First-principles data

Within r2SCAN meta-GGA, CuZn6Al2 (space group C2/m) is found to have a Cu 3d PDOS per atom integrated over occupied states of 9.7, a mean energy of the filled copper 3d states measured from the Fermi level of -4.05 eV, a Zn 3d PDOS per atom integrated over occupied states of 10, a mean energy of the filled zinc 3d states measured from the Fermi level of -7.91 eV, an Al 3p PDOS per atom integrated over occupied states of 3.1 and a mean energy of the filled aluminum 3p states measured from the Fermi level of -4.30 eV.

Within r2SCAN+U, Bi$_2$NiGeO$_6$ (space group R3, no. 146) is found to have a heat of formation of -1.49 eV per atom.

Zr$_4$Pt$_2$N (space group Fd-3m, no. 227) was studied in r2SCAN meta-GGA, where its reflectance at 450 nm equals 43 %, its reflectance at 550 nm equals 44 %, its reflectance at 633 nm equals 49 % and its reflectance at 650 nm equals 48 %.

Within r2SCAN meta-GGA, Ta$_2$Nb$_5$Pt (space group I4/mmm, no. 139) is found to have a plasma frequency ω$_p$ of 5.19 eV, a √⟨v_F²⟩ of 5.12 ×10⁵ m/s, a product of resistivity and mean free path of 10.3 ×10⁻¹⁶ Ω m², an ω$_p$,min of 4.29 eV, a maximum plasma frequency of 5.58 eV and a ρ$_{0λ}$ along the best axis of 8.69 ×10⁻¹⁶ Ω m².

Within GW (G0W0@r2SCAN), Ca2CrNbO6 (space group P21/c) is found to have a calculated bandgap energy of 3.05 eV.

Within r2SCAN meta-GGA, Y$_3$Co$_2$Ge$_7$ (space group Cmmm, no. 65) is found to have an average atomic basin volume of yttrium from Bader analysis of 15.3 Å^3, an average atomic basin volume of cobalt from Bader analysis of 14.1 Å^3 and an average atomic basin volume of germanium from Bader analysis of 20.5 Å^3.

ZrNi$_3$Si$_2$ (space group P6/mmm, no. 191) was studied in r2SCAN meta-GGA, where its main component V$_{zz}$ of the EFG tensor at Zr equals 1.79 ×10²¹ V/m², its asymmetry parameter η of the Zr EFG tensor equals 0.00, its magnitude of C$_Q$(Zr) equals 7.60 MHz, its highest NQR transition frequency for Zr equals 2.28 MHz, its main component V$_{zz}$ of the EFG tensor at Ni equals -0.71 ×10²¹ V/m² and its asymmetry parameter η of the Ni EFG tensor equals 0.80.

Within r2SCAN meta-GGA, Rb$_2$In$_2$(Te$_4$O$_{10}$)(TeO$_3$)$_2$ (space group P-1, no. 2) is found to have a hole effective mass at 8° from the b axis of 1.6 mₑ, a valence-band hole effective mass at an angle of 16° to the reciprocal axis a* of 8.8 mₑ and a hole eff. mass (16° from ab-plane normal) of 11 mₑ.

NaRhUSe$_3$ (space group Cmcm, no. 63) was studied in r2SCAN meta-GGA, where its average net Bader charge per Na atom equals 0.88 e, its average net Bader charge per Rh atom equals -0.16 e, its average net Bader charge per U atom equals 1.83 e and its average net Bader charge per Se atom equals -0.85 e.

Within r2SCAN+rVV10, Y$_6$Sb$_3$As$_2$Se (space group C2/m, no. 12) is found to have an elastic tensor component C$_{46}$ of -10.5 GPa.

Y$_{12}$ScC$_7$ (space group R-3, no. 148) was studied in r2SCAN meta-GGA, where its main component V$_{zz}$ of the EFG tensor at Sc equals -0.21 ×10²¹ V/m², its asymmetry parameter η of the Sc EFG tensor equals 0.00, its magnitude of C$_Q$(Sc) equals 1.10 MHz and its highest NQR transition frequency for Sc equals 0.236 MHz.

Within r2SCAN+rVV10, AgCuI$_2$ (space group Pmn2$_1$, no. 31) is found to have a valence-band separation E$_{v1}$ − E$_{v2}$ of 0.00 eV.